Simulation summary

intermetallic Sc2CoAgAl4 in Amm2, No. 38
functional: r2SCAN
electronic DOS in a window of about ±0.2 eV centered on the Fermi energy: 0.428 states/eV per atom

Ta in Fm-3m
functional: PBEsol
electronic DOS in a window of about ±0.2 eV centered on the Fermi energy: 1.208 states/eV per atom
mean Fermi speed: 5.732 10⁵ m/s

Sc3AuGa3Ge2 in P-62m, on the lattice of Sc3NiGa3Ge2
functional: LDA
electronic DOS in a window of about ±0.2 eV centered on the Fermi energy: 0.537 states/eV per atom

cobalt aluminum fluoride (CoAlF6) in R-3, No. 148, on the lattice of IrAlF6
functional: r2SCAN
electronic DOS in a window of about ±0.2 eV centered on the Fermi energy: 0.644 states/eV per atom
spin polarisation of the electronic states near the Fermi level: -100 %
largest local spin magnetic moment μ_spin: 3.259 μ_B

sodium erbium telluride (NaErTe2) in R-3m, No. 166
functional: HSE06
electronic DOS in a window of about ±0.2 eV centered on the Fermi energy: 0.930 states/eV per atom
spin polarisation of the electronic states near the Fermi level: -78.18 %
largest local spin magnetic moment μ_spin: 2.645 μ_B

SnS2 in P-6m2, on the lattice of MoS2
functional: r2SCAN+D3(BJ)
electronic DOS in a window of about ±0.2 eV centered on the Fermi energy: 0.332 states/eV per atom
mean Fermi speed: 3.884 10⁵ m/s

hafnium aluminum germanide (HfAlGe) in Cmcm, No. 63, +1.5% biaxial strain in the (001) plane
functional: LDA
electronic DOS in a window of about ±0.2 eV centered on the Fermi energy: 0.414 states/eV per atom
strain-induced change in total energy: 3.537 meV/atom
avg. in-plane stress (+ = tension): 2.313 GPa

intermetallic Sc4CoAg3 in P4/mmm, No. 123
functional: BLYP
electronic DOS in a window of about ±0.2 eV centered on the Fermi energy: 0.894 states/eV per atom
spin polarisation of the electronic states near the Fermi level: -4.32 %
largest local spin magnetic moment μ_spin: 0.566 μ_B

Nb5Pb in Cmmm
functional: WC
electronic DOS in a window of about ±0.2 eV centered on the Fermi energy: 0.873 states/eV per atom

intermetallic Cd2Pb in Fm-3m, No. 225
functional: r2SCAN+D3(BJ)
electronic DOS in a window of about ±0.2 eV centered on the Fermi energy: 0.291 states/eV per atom
mean Fermi speed: 10.07 10⁵ m/s

intermetallic Co4CuIn5 in P4/mmm, No. 123
functional: PBEsol+SOC
electronic DOS in a window of about ±0.2 eV centered on the Fermi energy: 0.568 states/eV per atom
largest local spin magnetic moment μ_spin: 0.532 μ_B
maximum absolute local orbital moment: 0.043 μ_B

Cu2Ge3Se5 in R-3m
functional: optB88-vdW
electronic DOS in a window of about ±0.2 eV centered on the Fermi energy: 0.302 states/eV per atom

MoRh6Sn in P4/mmm, -2% biaxial strain in the (001) plane
functional: PBEsol
electronic DOS in a window of about ±0.2 eV centered on the Fermi energy: 0.616 states/eV per atom
strain-induced change in total energy: 15.99 meV/atom
avg. in-plane stress (+ = tension): -9.166 GPa

intermetallic FeCoPt2 in Pmmm, No. 47
functional: r2SCAN
electronic DOS in a window of about ±0.2 eV centered on the Fermi energy: 0.616 states/eV per atom
mean Fermi speed: 4.535 10⁵ m/s
spin polarisation of the electronic states near the Fermi level: -54.84 %
largest local spin magnetic moment μ_spin: 3.246 μ_B

intermetallic Ti3Mo5 in P4/mmm, No. 123, -1.2% biaxial strain in the (110) plane
functional: HSE06
electronic DOS in a window of about ±0.2 eV centered on the Fermi energy: 0.879 states/eV per atom
strain-induced change in total energy: 2.429 meV/atom
avg. in-plane stress (+ = tension): -2.682 GPa

intermetallic ScCu in Pm-3m, No. 221, on the lattice of ScAg
functional: PBEsol
electronic DOS in a window of about ±0.2 eV centered on the Fermi energy: 0.785 states/eV per atom
mean Fermi speed: 4.421 10⁵ m/s
Voigt–Reuss–Hill shear modulus: 29.41 GPa
isotropic Young's modulus in the Voigt–Reuss–Hill (VRH) scheme: 73.07 GPa
elastic constant C11: 81.82 GPa
elastic constant C12: 29.99 GPa